Computed values

| compound | space group | case | method | remark | result |
|---|---|---|---|---|---|
| amorphous HfO2 on amorphous Al2O3 | - | Al atom (bonded to 4 O at 1.72 to 1.93 Å; 2.7 Å from the defect's centre; 5.1 Å into the amorphous Al2O3 from the other interface) at an O vacancy (charge +2; 4.2 Å into the amorphous Al2O3 from the interface) in a stack | PBEsol ΔSCF on HSE06 geometries | atoms' shifts narrowly missed their lab check; one small model of the interface; includes a wider rearrangement of the stack; the frozen core made Al's shifts 12% off in test molecules | core-level Al 2p binding-energy shift (relative to the mean line inside the amorphous Al2O3 without the defect) 0.68 eV; initial-state part of the Al 2p shift (relative to the mean line inside the amorphous Al2O3 without the defect) 0.69 eV; final-state (screening) part of the Al 2p shift (relative to the mean line inside the amorphous Al2O3 without the defect) -0.01 eV |
| carbon | Fd$\bar{3}$m, No. 227 | Al$_\text{C}$-Be$_\text{C}$ pair, charge -1, atom: Al with 6 C at 1.86 to 2.25 Å and 1 Be at 1.96 Å, part of the defect | r2SCAN ΔSCF | such values missed their lab check, which had only other elements; one k-point can split like atoms by about 0.3 eV | core-level Al 2p binding-energy shift (relative to Al on C's site at charge -1) 1.37 eV; initial-state part of the Al 2p shift (relative to Al on C's site at charge -1) 1.41 eV; final-state (screening) part of the Al 2p shift (relative to Al on C's site at charge -1) -0.04 eV |